Computed values

- TlAlF4 (I4/mcm): r²SCAN ρ 6.18 g cm⁻³, decomposition energy (negative if stable) -20 meV/atom; vs experimental value: TlAlF4 (phase not stated): density = 6.1 g/cm³
- NaNb2O4 (Pmm2): r²SCAN magnetic moment 0.08 μ_B/atom
- tetragonal ZrOS (P4/nmm, #129): GGA-PBE modulus of rigidity 86 GPa, Young's modulus (Y) 221 GPa
- K₃SI (Pm3̄m, #221): r2SCAN+rVV10 ρ 2.19 g cm⁻³, decomposition energy (negative if stable) 98 meV/atom, cohesive energy per atom 2.80 eV atom⁻¹
- ScRbS₂ (R3̄m, #166): DD-r2SCANH with spin-orbit coupling offset of the lowest direct gap above the band gap computed with DD-r²SCANH 0.94 eV
- Zr₃B₄S (R3̄m, #166): GGA-PBE magnetic moment 0.00 μ_B/atom
- S₂F₄O₂ (Cmm2, #35): r2SCAN+D4 V/N 15.9 Å3/atom
- Bi₂ZrCs₂ (Ibam, #72): GGA-PBE calculated band gap 0.24 eV
- Ru₄WGdSi₃ (P4/nmm, #129): r²SCAN ρ 10.00 g cm⁻³, decomposition energy (negative if stable) 31 meV/atom, cohesive energy per atom 6.33 eV atom⁻¹, DOS at the Fermi level 0.50 per eV per atom
- MgCu₂S₂ (P3̄m1, #164): HSE magnetic moment 0.00 μ_B/atom
- double perovskite ReCrCa₂O₆: r²SCAN ρ 6.15 g cm⁻³, decomposition energy (negative if stable) -22 meV/atom, cohesive energy per atom 5.82 eV atom⁻¹, DOS at the Fermi level 0.15 per eV per atom
- MgBeS₂O₈ (C2, #5): HSE calculated band gap 8.09 eV